Simulation summary

We ran r²SCAN+rVV10 on Y2MnGa3 (P6_3/mmc, No. 194) and found that its formation enthalpy is -0.6 eV/atom.
When V4ZnAlC2 (P-6m2) is calculated with DFT-HSE06 (remark: doubtful: it includes the strain energy of another functional's geometry), the formation enthalpy is -0.6 eV/atom.
We ran MS-B86bl on InPd4Sb3 (Imm2, No. 44) (remark: doubtful: it includes the strain energy of another functional's geometry) and found that its formation enthalpy is -0.5 eV/atom.
We ran DFT-r2SCAN on LaTaGe (P4/nmm, No. 129) and found that its formation enthalpy is -0.6 eV/atom.